Relaxed structures from a DFT study of Ti substituting for Al at the Σ7 (321)[-111] symmetric tilt grain boundary in CsCl-type RuAl

They can include metastable forms and reference structures, such as a clean host or a free molecule. Learned potentials proposed many of the starting structures, and made any amorphous part.

A slab (Al89Ru90Ti, net moment 8.9 μB), relaxed in r2SCAN with the first 24 atoms held:
180
Lattice="8.6113 -6.4441 0 6.889 6.4441 0 0 0 36.19" pbc="T T F"
Al 6.046 -1.102 15.931
Al 11.212 -1.102 15.931
Al 7.768 5.342 15.931
Ru 3.434 -1.059 16.024
Ru 8.601 -1.059 16.024
Ru 13.768 -1.059 16.024
Ru 1.659 0.991 17.229
Ru 6.826 0.991 17.229
Ru 11.992 0.991 17.229
Al 7.652 -5.491 17.29
Al 4.207 0.953 17.29
Al 9.374 0.953 17.29
Ru 6.867 -3.093 17.421
Ru 12.033 -3.093 17.421
Ru 8.589 3.351 17.421
Al 4.282 -3.061 17.555
Al 9.449 -3.061 17.555
Al 6.005 3.383 17.555
Ru 3.332 -0.911 18.633
Ru 8.499 -0.911 18.633
Ru 13.665 -0.911 18.633
Al 5.945 -0.894 18.704
Al 11.111 -0.894 18.704
Al 7.667 5.55 18.704
Al 7.63 -5.663 6.506
Al 4.185 0.781 6.506
Al 9.352 0.781 6.506
Ru 1.623 0.767 6.578
Ru 6.79 0.767 6.578
Ru 11.957 0.767 6.578
Ru 5.245 -1.435 7.225
Ru 10.412 -1.435 7.225
Ru 6.967 5.009 7.225
Al 2.676 -1.514 7.281
Al 7.843 -1.514 7.281
Al 13.009 -1.514 7.281
Ru 8.777 -3.811 7.876
Ru 5.333 2.633 7.876
Ru 10.5 2.633 7.875
Al 6.172 -3.741 7.994
Al 11.339 -3.741 7.994
Al 7.895 2.703 7.994
Ru 3.468 0.365 8.843
Ru 8.634 0.365 8.843
Ru 13.801 0.365 8.843
Al 0.882 0.329 8.906
Al 6.049 0.329 8.906
Al 11.216 0.329 8.906
Ru 6.951 -1.952 9.628
Ru 12.118 -1.952 9.628
Al 4.359 -1.943 9.614
Al 9.526 -1.943 9.614
Al 6.081 4.501 9.614
Ru 8.673 4.492 9.628
Al 7.851 -4.228 10.344
Al 4.406 2.216 10.344
Al 9.573 2.216 10.344
Ru 10.42 -4.228 10.375
Ru 6.976 2.216 10.375
Ru 12.142 2.216 10.375
Al 2.618 -0.106 11.22
Ru 5.198 -0.101 11.215
Al 7.784 -0.106 11.22
Ru 10.365 -0.101 11.215
Al 12.951 -0.106 11.22
Ru 6.92 6.343 11.215
Ru 3.466 -2.402 12.016
Al 6.037 -2.399 12.049
Ru 8.633 -2.402 12.016
Al 11.204 -2.399 12.049
Ru 5.188 4.043 12.016
Al 7.759 4.045 12.049
Al 9.552 -4.683 12.733
Al 6.107 1.761 12.733
Al 11.274 1.762 12.733
Ru 6.961 -4.679 12.75
Ru 3.516 1.765 12.75
Ru 8.683 1.765 12.75
Ru 1.737 -0.558 13.601
Al 4.332 -0.572 13.589
Ru 6.904 -0.558 13.602
Al 9.499 -0.571 13.589
Ru 12.071 -0.558 13.602
Al 14.665 -0.571 13.589
Al 7.701 -2.863 14.444
Al 4.256 3.582 14.444
Al 9.423 3.582 14.444
Ru 5.108 -2.897 14.514
Ru 10.275 -2.897 14.514
Ru 6.83 3.547 14.514
Al 2.777 1.297 15.032
Al 7.944 1.297 15.032
Al 13.111 1.297 15.032
Ru 8.77 -5.15 15.141
Ru 5.325 1.294 15.141
Ru 10.492 1.294 15.141
Ru 8.637 -4.949 19.43
Ru 5.195 1.495 19.434
Ru 10.361 1.496 19.434
Al 2.627 1.493 19.509
Al 7.794 1.492 19.509
Al 12.96 1.493 19.508
Ru 5.068 -2.689 20.149
Ru 10.236 -2.688 20.147
Ru 6.79 3.755 20.148
Al 7.639 -2.705 20.17
Al 4.194 3.737 20.173
Al 9.36 3.739 20.172
Ru 1.687 -0.379 21.028
Al 4.281 -0.359 21.031
Ru 6.854 -0.378 21.03
Al 9.449 -0.359 21.033
Ru 12.021 -0.378 21.027
Al 14.615 -0.358 21.03
Ru 6.864 -4.505 21.831
Al 9.445 -4.521 21.828
Ru 3.417 1.935 21.835
Al 6.006 1.925 21.843
Ru 8.586 1.934 21.834
Al 11.173 1.922 21.844
Ru 3.393 -2.218 22.574
Al 5.965 -2.221 22.58
Ru 8.56 -2.216 22.579
Al 11.131 -2.219 22.572
Ru 5.114 4.229 22.577
Al 7.687 4.223 22.578
Ru 8.581 -6.355 23.433
Al 2.554 0.076 23.414
Ru 5.133 0.088 23.436
Al 7.72 0.083 23.423
Ru 10.302 0.083 23.438
Al 12.896 0.093 23.411
Al 7.724 -4.05 24.213
Ru 10.3 -4.069 24.204
Al 4.279 2.398 24.216
Ru 6.86 2.379 24.225
Al 9.449 2.391 24.214
Ru 12.029 2.374 24.221
Al 4.257 -1.784 24.97
Ru 6.835 -1.766 24.981
Al 9.421 -1.774 24.981
Ru 12.007 -1.75 24.97
Al 5.978 4.682 24.975
Ru 8.557 4.68 24.976
Al 0.86 0.545 25.846
Ru 3.443 0.529 25.807
Al 6.037 0.544 25.848
Ru 8.605 0.543 25.819
Ru 13.769 0.548 25.82
Al 11.197 0.552 25.85
Al 5.996 -3.604 26.615
Ru 8.579 -3.611 26.607
Ti 11.185 -3.607 26.619
Ru 5.177 2.834 26.595
Al 7.749 2.839 26.615
Ru 10.319 2.833 26.599
Al 2.515 -1.333 27.291
Al 7.675 -1.321 27.303
Al 12.857 -1.319 27.307
Ru 5.096 -1.29 27.359
Ru 10.262 -1.282 27.369
Ru 6.829 5.146 27.365
Al 7.786 -5.414 28.211
Al 4.348 1.043 28.21
Al 9.51 1.05 28.217
Ru 1.777 0.945 28.334
Ru 6.955 0.978 28.324
Ru 12.116 0.974 28.326
Al 4.339 -3.175 28.938
Al 6.063 3.271 28.944
Al 9.499 -3.188 28.961
Ru 6.902 -3.092 28.994
Ru 12.074 -3.082 29.012
Ru 8.63 3.364 29.002
Ru 3.256 -0.902 29.634
Ru 8.443 -0.903 29.632
Ru 13.597 -0.892 29.641
Al 5.833 -0.873 29.688
Al 10.99 -0.861 29.707
Al 7.532 5.558 29.721

A slab (Al89Ru90Ti, net moment 7.9 μB), relaxed in r2SCAN with the first 24 atoms held:
180
Lattice="8.6113 -6.4441 0 6.889 6.4441 0 0 0 36.19" pbc="T T F"
Al 6.046 -1.102 15.931
Al 11.212 -1.102 15.931
Al 7.768 5.342 15.931
Ru 3.434 -1.059 16.024
Ru 8.601 -1.059 16.024
Ru 13.768 -1.059 16.024
Ru 1.659 0.991 17.229
Ru 6.826 0.991 17.229
Ru 11.992 0.991 17.229
Al 7.652 -5.491 17.29
Al 4.207 0.953 17.29
Al 9.374 0.953 17.29
Ru 6.867 -3.093 17.421
Ru 12.033 -3.093 17.421
Ru 8.589 3.351 17.421
Al 4.282 -3.061 17.555
Al 9.449 -3.061 17.555
Al 6.005 3.383 17.555
Ru 3.332 -0.911 18.633
Ru 8.499 -0.911 18.633
Ru 13.665 -0.911 18.633
Al 5.945 -0.894 18.704
Al 11.111 -0.894 18.704
Al 7.667 5.55 18.704
Al 7.63 -5.663 6.506
Al 4.185 0.781 6.505
Al 9.352 0.781 6.505
Ru 1.623 0.767 6.578
Ru 6.79 0.766 6.578
Ru 11.957 0.766 6.578
Ru 5.246 -1.434 7.225
Ru 10.413 -1.434 7.225
Ru 6.968 5.01 7.225
Al 2.677 -1.514 7.281
Al 7.844 -1.515 7.281
Al 13.011 -1.514 7.281
Ru 8.778 -3.811 7.876
Ru 5.334 2.633 7.876
Ru 10.501 2.633 7.876
Al 6.173 -3.741 7.993
Al 11.34 -3.741 7.994
Al 7.895 2.703 7.994
Ru 3.468 0.365 8.843
Ru 8.635 0.365 8.843
Ru 13.802 0.365 8.843
Al 0.883 0.329 8.906
Al 6.05 0.329 8.906
Al 11.217 0.329 8.906
Ru 6.952 -1.952 9.628
Ru 12.118 -1.952 9.628
Al 4.36 -1.943 9.615
Al 9.526 -1.943 9.614
Al 6.082 4.501 9.615
Ru 8.674 4.492 9.628
Al 7.852 -4.228 10.344
Al 4.407 2.216 10.344
Al 9.574 2.216 10.344
Ru 10.421 -4.228 10.375
Ru 6.976 2.216 10.375
Ru 12.143 2.216 10.375
Al 2.618 -0.106 11.22
Ru 5.199 -0.101 11.215
Al 7.785 -0.106 11.22
Ru 10.365 -0.101 11.215
Al 12.952 -0.106 11.22
Ru 6.921 6.343 11.215
Ru 3.467 -2.401 12.016
Al 6.037 -2.399 12.049
Ru 8.633 -2.402 12.016
Al 11.204 -2.399 12.049
Ru 5.189 4.043 12.016
Al 7.76 4.045 12.049
Al 9.552 -4.683 12.733
Al 6.108 1.762 12.733
Al 11.274 1.762 12.733
Ru 6.961 -4.679 12.75
Ru 3.517 1.765 12.75
Ru 8.684 1.765 12.75
Ru 1.738 -0.558 13.602
Al 4.332 -0.571 13.589
Ru 6.904 -0.558 13.602
Al 9.499 -0.571 13.589
Ru 12.071 -0.558 13.602
Al 14.666 -0.571 13.589
Al 7.701 -2.862 14.444
Al 4.257 3.582 14.444
Al 9.424 3.582 14.444
Ru 5.108 -2.897 14.514
Ru 10.275 -2.897 14.514
Ru 6.831 3.547 14.514
Al 2.778 1.297 15.031
Al 7.945 1.297 15.031
Al 13.111 1.297 15.032
Ru 8.771 -5.15 15.142
Ru 5.326 1.294 15.142
Ru 10.493 1.294 15.142
Ru 8.641 -4.948 19.432
Ru 5.196 1.496 19.433
Ru 10.363 1.497 19.433
Al 2.629 1.493 19.509
Al 7.794 1.493 19.51
Al 12.962 1.493 19.509
Ru 5.069 -2.689 20.148
Ru 10.237 -2.689 20.149
Al 7.639 -2.707 20.169
Al 4.195 3.737 20.172
Al 9.361 3.738 20.173
Ru 6.792 3.755 20.151
Ru 1.687 -0.379 21.026
Al 4.284 -0.358 21.03
Ru 6.855 -0.379 21.028
Al 9.45 -0.357 21.027
Ru 12.022 -0.378 21.027
Al 14.615 -0.358 21.026
Ru 6.866 -4.508 21.832
Al 9.452 -4.518 21.841
Ru 3.421 1.934 21.834
Al 6.007 1.923 21.845
Ru 8.588 1.936 21.834
Al 11.174 1.925 21.841
Ru 3.396 -2.214 22.577
Al 5.967 -2.22 22.576
Ru 8.563 -2.214 22.571
Al 11.136 -2.222 22.577
Ru 5.119 4.229 22.574
Al 7.694 4.223 22.587
Ru 8.578 -6.357 23.427
Al 2.549 0.077 23.407
Ru 5.131 0.087 23.437
Al 7.723 0.084 23.416
Ru 10.301 0.088 23.43
Al 12.887 0.082 23.414
Ru 10.312 -4.067 24.223
Al 7.732 -4.046 24.208
Al 4.285 2.398 24.212
Ru 6.86 2.379 24.227
Al 9.45 2.399 24.215
Ru 12.031 2.382 24.218
Al 4.252 -1.767 24.977
Ru 6.835 -1.761 24.976
Al 9.417 -1.767 24.97
Ru 12.002 -1.763 24.976
Al 5.978 4.68 24.969
Ru 8.563 4.688 24.998
Al 0.851 0.545 25.836
Al 6.032 0.55 25.844
Ru 8.6 0.545 25.813
Ru 13.768 0.545 25.803
Ru 3.431 0.55 25.82
Al 11.195 0.556 25.838
Al 6.014 -3.616 26.6
Ru 8.597 -3.612 26.59
Al 11.173 -3.596 26.612
Ru 5.151 2.834 26.607
Al 7.734 2.837 26.608
Ru 10.319 2.843 26.599
Al 2.539 -1.308 27.349
Al 7.706 -1.337 27.304
Ru 10.285 -1.291 27.348
Al 12.858 -1.311 27.291
Ru 5.137 -1.306 27.35
Ru 6.829 5.138 27.357
Al 7.778 -5.421 28.189
Ti 4.29 0.984 28.213
Al 9.537 1.033 28.191
Ru 1.741 1.007 28.301
Ru 6.973 0.964 28.318
Ru 12.125 0.98 28.313
Al 4.335 -3.162 28.931
Al 9.484 -3.141 28.938
Ru 6.896 -3.112 28.975
Ru 12.069 -3.068 28.995
Al 6.067 3.247 28.959
Ru 8.616 3.332 28.97
Ru 8.455 -0.861 29.636
Ru 13.623 -0.924 29.633
Ru 3.322 -0.925 29.704
Al 5.871 -0.903 29.711
Al 11.006 -0.838 29.696
Al 7.596 5.563 29.679
